Simulation summary

La5Nb2O12 (space group C2/m) by HSE06 -> optical dielectric constant 4.55, n 2.13, birefringence Δn 0.405, sub-gap reflectivity R 0.131, electronic polarisability 38.4 Å³ per formula unit
BiRuO4 (space group Cmcm) by HSE06 -> optical dielectric constant 10.4, n 3.22, birefringence Δn 0.636, sub-gap reflectivity R 0.276, electronic polarisability 14.1 Å³ per formula unit
NiMnIn2O6 (space group P21/c) by HSE06 -> optical dielectric constant 5.72, n 2.39, birefringence Δn 0.057, sub-gap reflectivity R 0.168, electronic polarisability 15.2 Å³ per formula unit
Ca9O2F14 (space group P-3) by HSE06 -> optical dielectric constant 2.19, n 1.48, birefringence Δn 0.007, sub-gap reflectivity R 0.037, electronic polarisability 24.6 Å³ per formula unit
Ca2InMoO6 (space group P21/c) by r2SCAN+U and HSE06 -> optical dielectric constant 4.47, ionic dielectric constant ε_ion 18.8, n 2.11, birefringence Δn 0.044, sub-gap reflectivity R 0.128, electronic polarisability 15.8 Å³ per formula unit
Mn4Ta2O9 (space group P-3c1) by r2SCAN+U and HSE06 -> optical dielectric constant 4.28, ionic dielectric constant ε_ion 11.9, n 2.07, birefringence Δn 0.065, sub-gap reflectivity R 0.121, electronic polarisability 22.0 Å³ per formula unit
CaCoGeO4 (space group Pnma) by HSE06 -> optical dielectric constant 3.19, n 1.79, birefringence Δn 0.109, sub-gap reflectivity R 0.080, electronic polarisability 9.10 Å³ per formula unit
SrYCuTe2Se (space group Cmcm) by HSE06 -> optical dielectric constant 7.57, n 2.75, birefringence Δn 0.088, sub-gap reflectivity R 0.218, electronic polarisability 26.8 Å³ per formula unit
huntite-type erbium aluminum borate by r2SCAN -> optical dielectric constant 3.07, ionic dielectric constant ε_ion 6.91, n 1.75, birefringence Δn 0.073, sub-gap reflectivity R 0.075, electronic polarisability 17.4 Å³ per formula unit
SrZrV2O8 (space group C2/m) by r2SCAN -> optical dielectric constant 3.67, ionic dielectric constant ε_ion 11.9, n 1.91, birefringence Δn 0.108, sub-gap reflectivity R 0.098, electronic polarisability 20.8 Å³ per formula unit
scheelite-type yttrium orthovanadate by r2SCAN -> optical dielectric constant 4.60, ionic dielectric constant ε_ion 11.0, n 2.14, birefringence Δn 0.093, sub-gap reflectivity R 0.132, electronic polarisability 9.22 Å³ per formula unit [experimental value: YVO4 (I41/amd): size of the birefringence = 0.2225 (single crystal, at 633 nm, 298 K); YVO4 (tetragonal, I41/amd): refractive index = 2.1 (single crystal, average index)]
Ba2YAlS5 (space group Cmc21) by r2SCAN and r2SCAN+rVV10 -> optical dielectric constant 4.85, ionic dielectric constant ε_ion 6.42, n 2.20, birefringence Δn 0.077, sub-gap reflectivity R 0.141, electronic polarisability 31.4 Å³ per formula unit
NaErO2 (space group C2/c) by r2SCAN -> optical dielectric constant 3.42, ionic dielectric constant ε_ion 11.1, n 1.85, birefringence Δn 0.093, sub-gap reflectivity R 0.089, electronic polarisability 5.60 Å³ per formula unit
Ba3Hf2S7 (space group I4/mmm) by HSE06 -> optical dielectric constant 6.28, n 2.51, birefringence Δn 0.084, sub-gap reflectivity R 0.184, electronic polarisability 47.7 Å³ per formula unit
Mn2TiO6 (space group P-31m) by HSE06 -> optical dielectric constant 7.55, n 2.75, birefringence Δn 0.147, sub-gap reflectivity R 0.218, electronic polarisability 14.0 Å³ per formula unit
Cd4ZnTe5 (space group R3m) by r2SCAN and r2SCAN+rVV10 -> optical dielectric constant 7.61, ionic dielectric constant ε_ion 3.00, n 2.76, birefringence Δn 0.008, sub-gap reflectivity R 0.219, electronic polarisability 54.7 Å³ per formula unit